Calculated properties

We ran GGA-PBE on CuGe3Te4 (Cmmm) (at 8 GPa) and found that its longest center-to-vertex distance in the Cu coordination polyhedron is 2.747 Å and its relative volume change is -10.88 %.